First-principles data

an O vacancy with added N near the interface of amorphous HfO2 on amorphous InGaZn4O7, 0.9 Å into the amorphous InGaZn4O7 from interface 2 by HISS (remark: one site in one model; the glass itself may hold the carrier; includes a wider rearrangement of the stack; the same calculation in HSE06 missed its lab check) → thermodynamic charge-state transition energy (+4/-1) measured from the valence band top of amorphous InGaZn<sub>4</sub>O<sub>7</sub> 2.66 eV
an O vacancy with added H near the interface of amorphous Al2O3 on amorphous InGaZn4O7, 0.1 Å into the amorphous Al2O3 from interface 1 by r²SCAN (remark: one site in one model; the glass itself may hold the carrier; the passivant doesn't stay bonded at the defect; a nearby site is lower; a lower state of another sort isn't counted; includes a wider rearrangement of the stack; the same calculation in HSE06 missed its lab check) → thermodynamic charge-state transition energy (+3/+1) measured from the valence band top of amorphous InGaZn<sub>4</sub>O<sub>7</sub> 1.12 eV